First-principles data

Calculations on Be$_{2}$F$_{8}$KSc (space group C2/m, no. 12) with HSE06 yield a calculated band-gap energy of 8.43 eV.